Simulation summary

With r2SCAN+rVV10, we obtain for a surface Zn atom (bonded to 3 O, and to O of the adsorbate; 1.5 Å below the adsorbate-free surface's top heavy atom) beside the adsorbed product of the step O-Sn(iPr)(NMe2)2* + H2O → O-Sn(iPr)(NMe2)(OH)* + HNMe2 (earlier: Sn(iPr)(NMe2)3 binds at O-H and loses NMe2 as HNMe2) on hydroxylated wurtzite ZnO(0001) surface with 5.6 OH per nm² in bridge sites (0.92 nm⁻² coverage) (remark: the slab has an unscreened polarization field; the product may have lower forms) a d_min(Zn–O) of 1.93 Å, a maximum Zn–O bond length of 1.96 Å and a substrate–adsorbate bond distance d(Zn–O) of 1.99 Å.